First-principles data

1. complexation equilibrium [Zn(H<sub>2</sub>O)<sub>6</sub>]²⁺ + C<sub>4</sub>H<sub>5</sub>NO<sub>4</sub>²⁻ ⇌ [Zn(C<sub>4</sub>H<sub>5</sub>NO<sub>4</sub>)(H<sub>2</sub>O)<sub>3</sub>] + 3 H<sub>2</sub>O in water, ligand, in any protonation state: iminodiacetate: PBE0-D3(BJ)/SMD//B3LYP-D4 with no outer waters (remark: the same calculation in ωB97M-V/SMD missed its lab check; the method's mean absolute error on like measurements is 8.8 log units) base-10 logarithm of the binding constant K at 25 °C 20.3
2. Ru adatom on the Al/Ru-terminated (110) surface of CsCl-type RuAl, bulk-terminated surface: RPBE (remark: not checked against measurements; its lowest form is Ru on Al's site plus Al adatom; uses lower magnetic states in which it wasn't relaxed) effective formation energy E<sub>f</sub>,eff at T = 300 °C, referenced to the stoichiometric bulk 1.28 eV
3. amorphous InGaZnO_x (In/Ga/Zn molar ratio 2/1/1), O atom (bonded to 2 In and 1 Zn; 3.34 Å from the defect) at an O vacancy holding one H (charge +1; as H on metal; the missing O was bonded to 4 In; nearest metals In at 2.0 Å, In at 2.3 Å, In at 2.5 Å, In at 2.7 Å and In at 3.6 Å): LAK on r2SCAN geometries (remark: such values missed their lab check; a learned potential made the glass; the sign means little, as η is near 1) oxygen-17 quadrupolar coupling C_Q -3.28 MHz
4. diamond (C), Cl<sub>C</sub> center: DFT (r2SCAN) d<sub>NN</sub>(Cl–C) at q = -1 1.71 Å, chlorine displacement from the lattice site in the -1 charge state 0.41 Å, d<sub>NN</sub>(Cl–C) at q = -2 1.70 Å, chlorine displacement from the lattice site in the -2 charge state 0.47 Å
5. amorphous InGaZnO_x (In/Ga/Zn molar ratio 1/3/6), In atom (bonded to 4 O; to 5 O without the defect; 2.69 Å from the defect) at an O vacancy holding two H (charge +2; as one H on metal and a hydroxyl; the missing O was bonded to 1 In, 1 Ga and 1 Zn; nearest metals Ga at 2.1 Å, Zn at 2.5 Å, In at 2.7 Å, Zn at 3.3 Å and Ga at 3.5 Å): LAK on r2SCAN geometries (remark: such values missed their lab check, which had only other elements; a learned potential made the glass) ¹¹⁵In C_Q 628 MHz
6. 4H-SiC(0001) surface with one OH bonded to each topmost Si atom, surface O atom (bonded to Si; accepting an H bond from N, accepting 2 H bonds from O; level with the adsorbate-free surface's top heavy atom) beside reacted Zr(NMe2)4 (turned into C8H26N4Zr (with H2 from the slab, on O)), surface coverage 1.02 nm⁻²: r2SCAN+rVV10 (remark: an idealized termination; other products may be lower) O-Si bond distance 1.60 Å, shortest accepted hydrogen-bond distance r(H···A) with O as donor 1.82 Å, H···A distance as acceptor A in N–H···A 1.65 Å
7. aqueous cleavage of the Si-O bond of SiF3-OSi(CH3)3 (a cluster model of a silylated oxide or low-k film) by HF, with 3 extra explicit water molecules and 1 M etchant, via an associative route: ωB97M-V/SMD//B3LYP-D4 (remark: this method missed its lab check) product complex (PC) electronic energy relative to infinitely separated reactants -44.6 kJ/mol
8. gaseous 1,3-C4F6, name: hexafluoro-1,3-butadiene: r2SCAN-D4//ωB97X-D3(BJ) (remark: not checked against measurements) vertical detachment energy of the anion 1.83 eV
9. dissociation of BH<sub>2</sub>(PH<sub>3</sub>) into BH(PH<sub>3</sub>) and H in the gas phase: CCSD(T)//ωB97X-D3(BJ) (remark: not checked against measurements) bond dissociation energy D_0 4.19 eV
10. a-SiO<sub>2</sub> terminated by OH at an areal density of 4.1 nm⁻², band of the symmetric Si-O stretch of O bonded to C and Si (mixed with the skeletal bend at Si bonded to C and three O; one mode per cell) at the reacting site after the step O-H* + SiPh(OMe)3 → O-SiPh(OMe)2* + MeOH, in-plane cell area of 1.5 nm²: DFT-PBEsol (remark: not checked against measurements; one small patch, and a learned potential made the glass; the product may have lower forms) infrared intensity per cell for polarization perpendicular to the surface 0.0 km/mol
11. process CHCl<sub>2</sub>Br(g) + e⁻ → CHCl<sub>2</sub>(g) + Br⁺(g) + 2e⁻: CCSD(T)//ωB97X-D3(BJ) 0 K thermochemical threshold energy 14.16 eV
12. a free-standing (101) film of 12 cation layers cut from polar orthorhombic (Pca21) ZrO2, polar axis c, 1×2 cell, with 1 × (O²⁻ added on the positive face and O²⁻ taken off on the negative face) per 74 Å² cell: r2SCAN+rVV10 (remark: not checked against measurements) ⟨M–O⟩ bond length of 2-coordinated O at the negative polar (P⁻) termination 2.03 Å, average partial charge (Bader) of O with cation coordination number 2 at the negative polar surface -1.28 e, ⟨M–O⟩ bond length of 3-coordinated O at the negative polar (P⁻) termination 2.14 Å, average partial charge (Bader) of O with cation coordination number 3 at the negative polar surface -1.32 e
13. the aqueous equilibrium [Sc(OH)(H2O)5]²⁺ ⇌ [Sc(OH)2(H2O)4]⁺ + H⁺: ωB97M-V/C-PCM//B3LYP-D4 with no outer waters and a literature proton hydration energy (remark: the same calculation in ωB97M-V/SMD missed its lab check; a structure keeps a stray imaginary mode) dissociation constant (pKa, 25 °C) -0.1
14. CH2CHCCH adsorbed on Al-terminated Al3Ta(110): rev-vdW-DF2 zero-point energy change on adsorption (ΔZPE) 0.02 eV, q<sub>ads</sub> (Bader) -2.81 e, work function change upon adsorption at one adsorbate per 1.4 nm² 0.17 eV, maximum harmonic vibrational wavenumber of the adsorbate 2955 1/cm
15. InEt3 adsorbed on hydroxylated β-Ga2O3(010), with 5.8 terminal OH and 5.8 bridging OH per nm², adsorbed without dissociation, 0.73/nm²: r2SCAN+rVV10 adsorbate net charge from Bader analysis -0.03 e, adsorption-induced vacuum level shift 0.40 eV
16. wurtzite AlN with Gd on 16.7% of the cation sites, (0001) film at +1% biaxial strain, one quasi-random Al40Gd8N48 cell: DFT (LDA) (remark: not checked against measurements) lattice constant a 3.240 Å, c-axis length 5.018 Å